AsAuSr (space group P-6m2), +1.2% biaxial strain in the (0001) plane | HSE03+SOC | computed bandgap energy 0.00 eV
IrSiU (space group Pnma), +1.5% biaxial strain in the (001) plane | r2SCAN meta-GGA | computed bandgap energy 0.00 eV
CaNb₂S₆ (space group C2/m), -2% uniaxial strain along [100] | SCAN | computed bandgap energy 1.15 eV
rocksalt gallium nitride | HSE06 hybrid DFT | computed bandgap energy 1.94 eV; vs experimental value: GaN (wurtzite, P63mc): band gap = 3.44 eV (300 K)
BiLuO₆Sr₂ (space group C2/m), -0.8% biaxial strain in the (010) plane | PBEsol+D3 | computed bandgap energy 2.01 eV
β-tin monosulfide, +3% biaxial strain in the (001) plane | DFT (PBEsol) | computed bandgap energy 0.00 eV; vs experimental value: unstrained SnS (orthorhombic, Pnma): band gap = 1.08 eV
Ru3Co2Al5 (space group R-3m), at 12 GPa | DFT (PBEsol) | computed bandgap energy 0.00 eV
Al₃Mn₂Pd (space group P4/mmm), spins alternating (110) planes | r2SCAN meta-GGA | computed bandgap energy 0.00 eV